Calculated properties

r²SCAN with semicore states gives an In atom (bonded to 5 O at 2.06 to 2.21 Å) in am-In$_{2}$O$_{3}$ (defect-free, melt-quenched sample 7) (remark: such values missed their lab check, which had only other elements; a learned potential made the glass) a ¹¹⁵In quadrupolar coupling constant C_Q of -208 MHz.
r2SCAN gives the Be$_{\mathrm{C}}$–H$_{\mathrm{i}}$ center in cubic diamond (C) (spin-polarized, total moment 1 μB at charge state 0 and 0 μB at charge state -1) (remark: such energies were too low in their lab check) a vertical emission energy for radiative electron capture at charge state 0 of 3.67 eV, a vertical optical ionization energy, electron to the conduction band, initial charge state -1 of 3.98 eV, an E$_{em}$^vert (h⁺ capture, initial q = -1) of 0.38 eV and an E$_{opt}$ (vertical), hole photoionization to the valence band from charge 0 of 0.69 eV.
optB88-vdW//rev-vdW-DF2 predicts that the reaction Si3H8* → SiH3SiH2SiH2* + H* on Si-terminated C54-TiSi2(111) precovered with 3.9 (Cp) per nm² (1.82 nm² of surface per periodic cell) (remark: the same calculation in rev-vdW-DF2 missed its lab check on clean surfaces' barriers; the layer has a lower arrangement that the search missed; the barrier may be too high, as the path starts above the reactants' lowest state; the barrier may be too low, as DFT didn't follow the whole path; it binds differently on the clean surface; the clean surface's cell may differ in width) has a ΔΔE_TS (covered − clean, each vs. gas phase) of 1.59 eV.
RPBE//rev-vdW-DF2 predicts that adsorbed Al(CH$_{3}$)$_{2}$Cl on the aluminum-terminated (100) surface of RuAl already bearing 6.5 CH$_{3}$ per square nanometer (1.07 nm² of surface per periodic cell) (remark: the same calculation in rev-vdW-DF2 missed its lab check on clean surfaces; an adsorbed state may be short-lived; it binds differently on the clean surface) has an adsorption energy relative to that on the clean surface (positive = destabilized) of 1.02 eV.
HSE06 on r²SCAN geometries gives an O atom (bonded to 3 Ga; 2.92 Å from the defect) at an O vacancy holding one H (charge +1; as H on metal; the missing O was bonded to 1 In and 2 Ga; nearest metals Ga at 1.9 Å, In at 2.1 Å, Ga at 2.4 Å, Zn at 2.8 Å and In at 3.6 Å) in amorphous In-Ga-Zn oxide (In:Ga:Zn = 1:2:1) (remark: such values missed their lab check; a learned potential made the glass) an oxygen-17 quadrupolar coupling C_Q of 5.32 MHz.
HSE06 gives H_i in the interface region of HfO$_{2}$ on In-terminated InAs(001) (1.3 Å into the InAs from interface 1, the upper cation-terminated (001) face of InAs against HfO2, bonded to 1 O at charge +1, bonded to 1 O at charge -1) (remark: one site in one model; one charge is only metastable; its depth differs with its charge; this method missed its lab check) a thermodynamic charge transition level ε(+1/0) referenced to the InAs valence band maximum of 2.52 eV, a (+1/0) charge transition level below the CBM of InAs of -2.28 eV, a Fermi level above the amorphous HfO$_{2}$ VBM at which charge states +1 and 0 have equal formation energy of 5.00 eV and a trap level (+1/0) below E$_{C}$ of a-HfO$_{2}$ of 0.56 eV.
r²SCAN+rVV10 with HSE06 band edges gives the Na$_{\mathrm{Al}}$ defect in ordered AlSb$_{0.75}$As$_{0.25}$ (P$\bar{4}$3m) (ordered alloy, under the most favorable growth conditions for the defect, Δμ_Na = -0.88 eV and Δμ_Al = -0.48 eV relative to the elemental phases) (remark: not checked against measurements) a defect formation energy at the valence band maximum (q = -1) of 2.86 eV, a defect formation energy at the valence band maximum (q = -2) of 3.60 eV and an E$_{form}$ (E$_{F}$ at midgap) of 2.15 eV.
a collision-limit estimate on CCSD(T)//PBE0-D3(BJ) gives the gas-phase reaction AlMeCl2(NHMe2) → AlMeCl2 + HNMe2 (remark: not checked against measurements) a log10 of an upper bound on the high-pressure rate constant in s⁻¹ at 200 °C of 1.8, a log10 of an upper bound on the high-pressure rate constant in s⁻¹ at 300 °C of 4.7 and a log10 of an upper bound on the high-pressure rate constant in s⁻¹ at 400 °C of 6.8.
rev-vdW-DF2 predicts that an ordered monolayer of the thiol C6H6S (R-SH → RS* + ½ H2, R = phenyl) on bare Al(111) (3.63 molecules per nm², 1 per cell) (remark: not checked against measurements; a thicker slab binds a little more weakly) has an energy change per molecule on reaction of the gas with the uncoated surface (negative if energy is released) of -1.44 eV and a monolayer formation energy per unit area from the uncoated surface and the gas (negative if favourable) of -5.2 eV/nm².
HSE06 gives V_As+O near the interface of Al$_{2}$O$_{3}$ and As-terminated In$_{0.5}$Ga$_{0.5}$As(001) (1.1 Å beneath the top (001) surface of In$_{0.5}$Ga$_{0.5}$As, As-terminated, in contact with Al$_{2}$O$_{3}$, interface 1) (remark: one site in one model) a spin-only total magnetic moment of the supercell, charge state 0 of 1 Bohr magnetons, a length of the shortest bond formed by the O atom, with Al, charge state 0 of 1.699 angstrom, an IAO charge on the oxygen atom (q = 0) of -0.91 e and a maximum on-site spin moment from Hirshfeld partitioning, on Ga, charge state 0 of 0.38 Bohr magnetons.
r2SCAN predicts that the K$_{\mathrm{i}}$ defect in ordered Ga$_{0.75}$Al$_{0.25}$P (P$\bar{4}$3m) (atomically ordered alloy) has a shortest K–Al separation, defect charge +1 of 2.63 angstrom.
r2SCAN predicts that an O atom (bonded to 2 In and 2 Zn; 3.35 Å from the defect) at interstitial H (charge -1; as H on metal; nearest metals Zn at 1.7 Å, In at 2.1 Å, In at 3.0 Å, Zn at 3.3 Å and In at 3.9 Å) in amorphous In-Zn-O with In:Zn = 2:1 (remark: such values missed their lab check; a learned potential made the glass; usually not the lowest form at this charge) has an oxygen-17 quadrupolar coupling C_Q of 2.69 MHz and a η (EFG) of 0.33.
PBEsol on rescaled r²SCAN geometries predicts that the V_C–B complex in ZrC (Fm$\bar{3}$m) (remark: not checked against measurements) has a base-10 logarithm of the number of vacancies per host atom needed to bind half of the boron atoms at 100 °C of -30.7, a base-10 logarithm of the number of vacancies per host atom needed to bind half of the boron atoms at 400 °C of -16.8 and a base-10 logarithm of the number of vacancies per host atom needed to bind half of the boron atoms at 800 °C of -10.4.
LDA on r²SCAN+rVV10 geometries predicts that a freestanding (100)-oriented HfO$_{2}$ thin film 6 cation layers thick, cut from the ferroelectric orthorhombic Pca2_1 phase (polarization along c, fluorine substituted for oxygen 2:1 on both surfaces, 2 O replaced per surface per 25 Å² cell) (remark: not checked against measurements; the bare film is only metastable) has a reaction energy ΔE$_{r}$ of the pristine film with HF, releasing H$_{2}$O, per O replaced by 2 F (negative if favourable) of -2.410 eV.
r2SCAN gives the Br$_{\mathrm{i}}$ defect in Ni$_{3}$Al (Pm$\bar{3}$m) (Br dissolved from Br$_{2}$ gas into its most stable position, adjacent to 6 Ni, with off-site displacement of host Ni) (remark: not checked against measurements; run without spin, though r2SCAN would give the crystal moments; the small cell strains the interstitial, raising its energy) an energy of solution ΔE$_{sol}$ (ZPE not included) of 5.79 eV and a ZPE-corrected solution energy of 5.83 eV.
r2SCAN gives an O atom (bonded to 1 In and 3 Zn; 3.80 Å from the defect) at an O vacancy (charge 0; the missing O was bonded to 3 In and 1 Zn; nearest metals In at 1.8 Å, In at 2.0 Å, Zn at 2.5 Å, In at 2.7 Å and In at 3.5 Å) in amorphous In-Zn-O with In:Zn = 1:3 (remark: not checked against measurements; a learned potential made the glass; it may ionize in a larger cell; with the core hole its sign may differ) an O 1s binding energy shift without final-state effects, relative to the O average in the defect-free film of -0.11 eV and an initial-state contribution to the O 1s binding energy shift, referenced to the same atom with no defect present of 0.09 eV.
r2SCAN predicts that an In atom (bonded to 6 O; to 5 O without the defect; 2.98 Å from the defect) at an O vacancy (charge +2; the missing O was bonded to 2 In and 1 Zn; nearest metals Zn at 2.2 Å, In at 2.3 Å, In at 2.4 Å, Zn at 2.7 Å and In at 3.0 Å) in non-crystalline In–Ga–Zn oxide with [In]:[Ga]:[Zn] = 3:1:2 (remark: not checked against measurements; a learned potential made the glass; includes a lasting rearrangement of the glass; without the cell's charged background, about 0.2 eV higher per unit of positive charge; with the core hole its sign may differ) has an In 1s binding energy shift without final-state effects, relative to the In average in the defect-free film of 0.32 eV and an initial-state contribution to the In 1s binding energy shift, referenced to the same atom with no defect present of -0.07 eV.
PBEsol on rescaled r²SCAN geometries predicts that a free-standing wire, 0.87 nm across and running along [0001], of TaSi$_{2}$ (P6$_{2}$22) (modeled as a periodic Ta$_{9}$Si$_{18}$ cell of 27 atoms) (remark: this method missed its lab check on elements' work functions; partly reconstructed from the ideal cut) has a WF of 4.38 eV.
HSE06 predicts that interstitial O next to interstitial O in hexagonal La2O3 (P-3m1) (charge -1, spin 1/2, about C1 symmetry, nucleus: La with 7 O at 2.34 to 2.75 Å, 4.83 Å from the atom with the most spin) (remark: this charge is never the stable one) has an integrated spin magnetization in the atom's Voronoi volume of 0.005 electrons, a local s-channel spin population (PAW-sphere projection) of 0.001 electrons, a PAW-sphere p spin population of the atom of 0.002 electrons, a d contribution to the site's PAW-sphere spin magnetisation of 0.002 electrons and a N$_{f}$↑ − N$_{f}$↓ in the atom's PAW sphere of 0.001 electrons.
r²SCAN+rVV10 predicts that wurtzite Zn0.67Mg0.33O with Se on 8.33% of the anion sites (stress-free, one quasi-random Zn32Mg16O44Se4 cell, lowest unconstrained path found for polarization reversal in 48 formula units) has a V‡ per cation site of 25.35 Å3, an axial ratio c/a at the transition state of 1.608 and a theoretical bandgap energy (at the transition state) of 1.79 eV.
CCSD(T) with measured sublimation enthalpies and rev-vdW-DF2's formation energy of the solid predicts that the reaction Ti(N(CH3)2)3Cp(g) + 1/2 Si2Cl6(g) → TiSi(s) + 4 C2H4(g) + 3 HCN(g) + 1/2 H2(g) + 3 HCl(g) has a change in enthalpy on reaction, ΔH, at 298 K of 8.36 eV.
r2SCAN predicts that the Si$_{\mathrm{In}}$–V$_{\mathrm{P}}$ center in zincblende InP (F$\bar{4}$3m) (charge +1, Cs symmetry, local vibrational mode: the 5th highest of 5, in a phonon gap) (remark: its lab check passed, but had no case like this) has a harmonic wavenumber ν̃ of 186 cm-1.
RPBE//r²SCAN+rVV10 gives the reaction Al* + 3 F* + HBr(g) → Al vacancy + AlF2Br(g) + HF(g) at a top Al atom (originally bonded to 6 F) on α-AlF3(01-12) at its sixfold site (1.92 nm² cell) (remark: r2SCAN+rVV10 missed its lab check on which materials etch) an energy of the overall reaction per atom removed of 3.51 eV.
r2SCAN gives interstitial B (B$_{\mathrm{i}}$) diffusion in MoN (Pnma) (kick-out ground state (B substituting for N, the N ejected), highest-energy transition state for 2D diffusion within the (100) plane, 1 N neighbours of B, N atoms pushed off their sites) a Bader charge on B of 0.56 e and a B Bader volume of 5.3 Å3.
rev-vdW-DF2 gives the band of the symmetric C-H stretch of CH3 bonded to N (6 modes per cell) at the reacting site after the step O-H* + HfCp(NMe2)3 → O-Hf(NMe2)3* + CpH on α-cristobalite SiO2(101) with 4.9 single silanols per nm² (1.6 nm² cell) (remark: not checked against measurements; the product may have lower forms) an I$_{IR}$ per cell (E ⊥ surface) of 110 km/mol.
HISS predicts that the C$_{\mathrm{Ge}}$–C$_{\mathrm{Ge}}$ center in diamond-cubic Ge (Fd$\bar{3}$m) (net spin moment: 0 μB for charge -2, 1 μB for charge -3, metastable defect configuration for charge -2) (remark: the pair isn't bound at some charges) has a generalized coordinate change ΔQ, charge states -2/-3 of 2.00 amu^½ Å and a max. atomic displacement, -2/-3 of 0.10 angstrom.
ωB97M-V/SMD//B3LYP-D4 gives the transition state in the aqueous cleavage of the Ge-H bond of GeH(SiH3)2-H (a cluster model of SiGe) by water (helped by H3PO4) (3 further explicit waters, etchant at 1 mol/L, direct path with no adduct; at this point: Ge-O forms, Ge-H breaks and H transfer) a bond order (Wiberg) of the Ge–H linkage to the departing fragment of 0.35, an IAO charge on the central Ge atom of 0.29 e, a q$_{IAO}$(leaving H) of -0.14 e and a Wiberg index of the developing Ge···O bond of 0.25.
r2SCAN predicts that silicon-doped, cation-deficient ZnO, hexagonal BN-like polymorph with planarity enforced, 2.08% dopant and 2.08% compensating vacancies on cation sites (no applied stress, one SQS realization with cell contents Zn$_{46}$SiO$_{48}$) (remark: not checked against measurements) has an energy relative to the wurtzite phase of 110.6 meV per formula unit.
RPBE//rev-vdW-DF2 predicts that the (CH3)2NNH2* → CH3N(CH2)NH2* + H* step on Mo(110) with a PhCH3 precoverage of 1.1 nm⁻² (in-plane cell area 1.75 nm²) has an activation barrier relative to the adsorbed reactant of 0.64 eV.
RPBE on r²SCAN geometries predicts that an V atom dissolved interstitially in amorphous Ta$_{2}$N (starting positions at the largest voids, after relaxation, mean over sites) (remark: the same calculation in r2SCAN missed its lab check; a learned potential made the glass; the glass settled further at some sites; single hops understate the barrier to diffusion) has an E$_{m}$ of the easiest single hop of 1.48 eV and an E$_{sol}$ at the saddle point of the easiest hop, referenced to bulk V of 1.24 eV.
PBEsol gives the non-polar Pbcn phase of Hf$_{0.5}$Zr$_{0.5}$O$_{2}$ with 6.25% of the cations replaced by Zn and 6.25% by W (no applied stress, one SQS realization with cell contents Hf$_{14}$Zr$_{14}$Zn$_{2}$W$_{2}$O$_{64}$) (remark: not checked against measurements) a pseudocubic lattice parameter, shortest axis of 4.916 angstrom, an intermediate-length cell edge in the pseudocubic setting of 5.182 angstrom and a longest pseudocubic lattice parameter of 5.692 angstrom.
PBEsol on rescaled r²SCAN geometries predicts that the V_Si–C complex in NiSi$_{2}$ (Fm$\bar{3}$m) (remark: not checked against measurements) has a common logarithm of the vacancy content per matrix atom that puts half of the C in C–vacancy complexes at 100 °C of -12.8, a common logarithm of the vacancy content per matrix atom that puts half of the C in C–vacancy complexes at 400 °C of -7.0 and a common logarithm of the vacancy content per matrix atom that puts half of the C in C–vacancy complexes at 800 °C of -4.3.